First-principles data

| Formula | Symmetry | Theory | Theoretical smallest direct gap [eV] |
|---|---|---|---|
| Ag3UBr2Cl6 | C2/m | hybrid DFT (HSE06) | 1.91 |